We ran DD-r²SCAN on N incorporated on the O sublattice in β-gallium sesquioxide (space group No. 12) (at the O site with 3 Ga neighbors (average distance 1.91 Å), spin moment 1 μB in the +4 charge state and 0 μB in the +3 charge state) (remark: it has rearranged away from the named sites; the same atoms are lower as another defect; one charge is never the lowest (negative U); the spin is unsure; the host also self-traps holes; such barriers missed their lab check, and real ones can be far lower) and found that its ΔE$_{b}$ for hole capture, q = +3 (classical, from potential energy curves along the configuration coordinate) is 0.00 eV and its hole capture barrier from Marcus theory (initial charge state +3) is 0.00 eV. We ran ωB97M-V//ωB97X-D3(BJ) on the gas-phase dissociation tBuNHNH2 → tBu + N2H3 (parent molecule: tert-butylhydrazine) (remark: not checked against measurements) and found that its dissociation energy at 0 K is 2.72 eV. When the nearest metal to an H on metal at an O vacancy holding one H (charge -1; with two electrons trapped on metals) in amorphous indium gallium zinc oxide with an atomic ratio of In:Ga:Zn = 3:1:2 is calculated with LAK on r²SCAN geometries (remark: such values missed their lab check; a learned potential made the glass; some sites may ionize in a larger cell; most sites are probably less stable than at charge +1), the ⁶⁷Zn QCC magnitude (C_Q), avg. of 4 sites where the metal is Zn is 19.2 MHz, the minimum magnitude of the ⁶⁷Zn quadrupolar coupling constant C_Q over 4 sites where that atom is Zn is 15.1 MHz, the largest absolute ⁶⁷Zn NQCC (C_Q) of 4 sites with Zn in that position is 21.8 MHz and the ⁶⁷Zn NQCC (C_Q) magnitude scatter (1σ, N = 4 Zn sites) is 2.9 MHz. We ran rev-vdW-DF2 on a lone Co ad-atom directly on TiN(100), with no layer in between (remark: the same calculation in r2SCAN+rVV10 missed its lab check on metal adatoms; functionals disagree on its spin) and found that its ΔE$_{ads}$ from the free atom (negative = exothermic) is -2.702 eV.